DFT results

| formula | symmetry | case | functional | remark | result |
|---|---|---|---|---|---|
| monoclinic Hf3Zr2S5Se5 | Cm | two-dimensional crystal, 1 monolayer | r2SCAN+D3(BJ) | doubtful | mean electron effective mass 0.42 electron masses |
| tetragonal platinum silver silicide (Pt5AgSi) | P4/mmm | As_Si, site fraction 1/4 | LDA | - | density of states within about 0.4 eV of the Fermi level 0.732 states/eV per atom |
| rhombohedral titanium nickel silicide (TiNi3Si8) | R-3m | - | vdW-DF2 | - | formation energy -0.03 eV per atom |
| Ni6In2SnSb | P-6m2 | Co substituting for Ni (next to 2 In, 6 Ni and 3 Sb), 1 in 24 | mBEEF | - | density of states within about 0.4 eV of the Fermi level 0.608 states/eV per atom |
| monoclinic CuAlSeTe | Cc | - | HSE12 | - | mean electron effective mass 0.15 electron masses |
| tetragonal copper zinc iodide (Cu2ZnI4) | I-42m | Ca_Cu, site fraction 1/10 | PBEsol | doubtful | substitution energy -1.32 eV |
| monoclinic intermetallic Mg8In3 | C2/m | (001) facet, thickness t = 11.1 Å | MACE-MPA-0 (machine-learned potential) | - | surface energy 0.59 J/m² |
| trigonal intermetallic Ti3Co2Cu | P-3m1 | - | r2SCAN | - | net magnetic moment 0.14 μB per atom |
| monoclinic Sr2N2Cl | C2/c | (010) facet, thickness t = 8.1 Å | HSE06 | - | calculated band gap 0.80 eV |
| Ca5As4P4 | C2/m | (010) surface, 6.0 Å film | LDA | - | electron affinity 2.55 eV |
| tetragonal lanthanum manganese iron silicide (LaMnFeSi2) | I-4m2 | - | r2SCAN | - | formation energy -0.52 eV per atom |
| orthorhombic RbInPo | Cmcm | (001) facet, thickness t = 11.0 Å | r2SCAN | - | mean distance to the nearest neighbour 3.291 Å; distance between the film's outermost nuclei 8.684 Å; shortest distance between two atoms 3.042 Å |
| orthorhombic intermetallic TaIr | Pmma | (001) facet, thickness t = 9.6 Å | PBEsol | - | work function 4.32 eV |
| rhombohedral BeCd3S2Te2 | R3m | (11-20) facet, thickness t = 8.4 Å | r2SCAN | - | surface energy 0.27 J/m² |
| La3NTeSe | P21/m | (110) surface, 7.6 Å film | r2SCAN | - | density of states within about 0.2 eV of the Fermi level 0.467 states/eV per atom |
| monoclinic La4BiAsSe2 | P2/m | - | OFR2 | - | density of states within about 0.4 eV of the Fermi level 0.467 states/eV per atom |
| tetragonal barium gold gallium germanide (BaAu2GaGe) | I-4m2 | In_Ga, 20% In substitution | LAK | - | density of states within about 0.4 eV of the Fermi level 0.439 states/eV per atom |
| Cs2AgGaCl6 | Fm-3m | (110) surface, 14.3 Å film | r2SCAN | - | ionization potential 6.71 eV |
| BaPtPdIn2 | P4/nmm | - | SOGGA | - | density of states within about 0.4 eV of the Fermi level 0.556 states/eV per atom |
| cubic PdSbF6 | Fm-3m | (001) facet, thickness t = 4.2 Å | WC | - | density of states within about 0.2 eV of the Fermi level 0.334 states/eV per atom |
| monoclinic Sn3Si5C3Ge5 | Pm | P_Ge (site 1 of 5), site fraction 1/10 | r2SCAN | - | lattice constant a 6.562 Å; lattice constant b 3.762 Å; lattice constant c 12.50 Å; mean distance from the doped site to its 4 nearest neighbours 2.316 Å; change in volume per atom -1.007 % |
| tetragonal nickel boride (Ni2B) | I4/mcm | - | PBEsol | - | density of states within about 0.4 eV of the Fermi level 0.651 states/eV per atom |
| hexagonal gold cobalt oxide (AuCoO2) | P63/mmc | - | HSE06 | - | volume 10.9 Å³ per atom |
| hexagonal intermetallic Ba4Rh2AuZn | P-6m2 | - | HSE12s | - | density of states within about 0.4 eV of the Fermi level 0.663 states/eV per atom |